Q: What does r2SCAN+rVV10 with HSE06 band edges give for the monolayer SnO/W(100) interface (remark: the sheet didn't stay whole; this method failed a lab check: a barrier's change between two contacts, against spectra)?
A: The n-type barrier height is 1.989 eV and the p-type barrier height is 2.00 eV.

Task: estimate the r2SCAN+rVV10 with HSE06 band edges result for I4/m Ti5Te4(110) on P-1 HfZrO4(001) [baddeleyite (001)] (remark: this method failed a lab check: a barrier's change between two metals on one substrate).
Answer: n-type barrier height 0.88 eV and p-type barrier height 4.49 eV

Q: What does r2SCAN with HSE06 band edges give for the Ge(100)–Li interface?
A: The n-type barrier height is 0.10 eV and the p-type barrier height is 0.55 eV.

Task: estimate the r2SCAN+rVV10 with HSE06 band edges result for Li(110) bonded to ZrSiO4(100) (zircon type).
Answer: n-type barrier height 1.04 eV

Q: What does r2SCAN+rVV10 with HSE06 band edges give for R-3 Pd20Te7(01-12) on F-43m InSb(110) (remark: this method failed a lab check: a barrier's change between two metals on one substrate)?
A: The n-type barrier height is 0.01 eV and the p-type barrier height is 0.08 eV.

Task: estimate the r2SCAN+rVV10 with HSE06 band edges result for P63/mcm Zr5Si3(10-10) on Pnma PrScO3(100) (remark: this method failed a lab check: a barrier's change between two metals on one substrate; 4f levels left out).
Answer: n-type barrier height 1.94 eV and p-type barrier height 4.12 eV

Task: estimate the r2SCAN with HSE06 band edges result for Ti on AlP(001) (remark: this method failed a lab check: a barrier's change between two contacts on one III–V crystal; this method failed a lab check: a barrier's change between two nitrides or other such compounds on Si or Ge).
Answer: n-type barrier height 0.42 eV and p-type barrier height 1.83 eV

Task: estimate the r2SCAN+rVV10 with HSE06 band edges result for NiAs(10-10) on RuGa2(111) (remark: this method failed a lab check: a barrier's change between two metals on one substrate).
Answer: n-type barrier height 0.90 eV and p-type barrier height -0.31 eV

Task: estimate the r2SCAN with HSE06 band edges result for the diamond(110)–HfN interface (remark: this method failed its lab check).
Answer: n-type barrier height 4.24 eV and p-type barrier height 1.06 eV

Task: estimate the r2SCAN with HSE06 band edges result for the α-Ga2O3(0001)–ScNi2Ga interface (remark: this method failed its lab check).
Answer: n-type barrier height 0.52 eV and p-type barrier height 4.10 eV

Q: What does r2SCAN+rVV10 with HSE06 band edges give for the monolayer GaSe/Cu(111) interface (remark: this method failed a lab check: a barrier's change between two contacts, against spectra)?
A: The n-type barrier height is 0.687 eV and the p-type barrier height is 2.301 eV.

Q: What does r2SCAN+rVV10 with HSE06 band edges give for Ir3Si4(100) on BaB2Se6(001) (remark: this method failed a lab check: a barrier's change between two metals on one substrate)?
A: The n-type barrier height is 0.90 eV and the p-type barrier height is 1.69 eV.

Task: estimate the r2SCAN with HSE06 band edges result for the GaN(10-10)–VSn2 interface (remark: this method failed its lab check).
Answer: n-type barrier height 0.78 eV and p-type barrier height 2.37 eV

Task: estimate the r2SCAN with HSE06 band edges result for ScPt3 on 6H-SiC(000-1) (remark: this method failed its lab check).
Answer: n-type barrier height 0.83 eV and p-type barrier height 2.08 eV

Q: What does r2SCAN+rVV10 with HSE06 band edges give for Bi(0001) on LaScO3(001) (orthorhombic perovskite structure)?
A: The n-type barrier height is 3.07 eV.

Q: What does r2SCAN with HSE06 band edges give for the AlGaN2(000-1)–Ni3Sn4 interface (remark: this method failed its lab check)?
A: The n-type barrier height is 2.22 eV and the p-type barrier height is 1.96 eV.

Q: What does r2SCAN+rVV10 with HSE06 band edges give for TiAl(101) bonded to LaAlO3(10−10) (rhombohedral perovskite type)?
A: The n-type barrier height is 1.31 eV.

Q: What does HSE06 give for substitutional Sb on the Si site at the C54-TiSi2(111)/Si(001) interface (1.12×10¹⁴ cm⁻²) (remark: an idealized interface; the same calculation in r2SCAN failed its lab check)?
A: The electron Schottky barrier height is 0.48 eV and the ΦBp is 0.67 eV.

Task: estimate the r2SCAN+rVV10 with HSE06 band edges result for HfC(100) on BeS(100) (remark: this method failed a lab check: a barrier's change between two metals on one substrate).
Answer: n-type barrier height 2.75 eV and p-type barrier height 1.33 eV

Q: What does r2SCAN+rVV10 with HSE06 band edges give for ZrSi2(010) on La2Hf2O7(110) (remark: this method failed a lab check: a barrier's change between two metals on one substrate)?
A: The n-type barrier height is 2.10 eV and the p-type barrier height is 3.81 eV.

Task: estimate the r2SCAN+rVV10 with HSE06 band edges result for monolayer WSe2 on NbN(100) (remark: this method failed a lab check: a barrier's change between two contacts, against spectra).
Answer: n-type barrier height 0.327 eV and p-type barrier height 1.422 eV

Task: estimate the r2SCAN+rVV10 with HSE06 band edges result for P63/mmc Hf(10-11) on F-43m ZnTe(110) (remark: this method failed a lab check: a barrier's change between two metals on one substrate).
Answer: n-type barrier height 0.78 eV and p-type barrier height 1.26 eV

Q: What does r2SCAN+rVV10 with HSE06 band edges give for Pnma NiGe(101) on I4/mcm AgAuF4(112) (remark: this method failed a lab check: a barrier's change between two metals on one substrate)?
A: The n-type barrier height is 0.69 eV and the p-type barrier height is 1.61 eV.

Q: What does r2SCAN with HSE06 band edges give for ScNiSi on Si(001) (remark: this method failed its lab check)?
A: The n-type barrier height is 0.17 eV and the p-type barrier height is 0.95 eV.

Task: estimate the r2SCAN+rVV10 with HSE06 band edges result for I-4 Ni3P(110) on F-43m BeS(110) (remark: this method failed a lab check: a barrier's change between two metals on one substrate).
Answer: n-type barrier height 1.74 eV and p-type barrier height 2.34 eV

Q: What does r2SCAN with HSE06 band edges give for NiSi2 on Ge(110)?
A: The n-type barrier height is 0.48 eV and the p-type barrier height is 0.17 eV.

Task: estimate the r2SCAN with hybrid band edges result for a film of a-B0.7Y0.3O1.5 on 4H-SiC (remark: a learned potential made the glass; this method failed a lab check: barrier for electrons).
Answer: electron injection barrier 1.937 eV

Task: estimate the r2SCAN with HSE06 band edges result for the ZnO(10-10)–Pt3Te4 interface (remark: this method failed its lab check).
Answer: n-type barrier height 0.56 eV and p-type barrier height 1.94 eV

Q: What does r2SCAN+rVV10 with HSE06 band edges give for Cr5B3(112) on YNbO4(22-1) (remark: this method failed a lab check: a barrier's change between two metals on one substrate)?
A: The n-type barrier height is 1.31 eV and the p-type barrier height is 3.87 eV.

Task: estimate the r2SCAN+rVV10 with HSE06 band edges result for Sn(100) bonded to YAlO3(001) (orthorhombic perovskite type).
Answer: n-type barrier height 3.54 eV

Q: What does r2SCAN+rVV10 with HSE06 band edges give for the monolayer α-In2Se3 (tetrahedral In down)/Y(0001) interface (remark: the sheet didn't stay whole; this method failed a lab check: a barrier's change between two contacts, against spectra)?
A: The n-type barrier height is 0.334 eV and the p-type barrier height is 1.204 eV.

Task: estimate the r2SCAN+rVV10 with HSE06 band edges result for Fm-3m Co2MnSi(111) on P63/mmc InGaO3(0001) (remark: this method failed a lab check: a barrier's change between two metals on one substrate).
Answer: n-type barrier height -0.13 eV and p-type barrier height 3.43 eV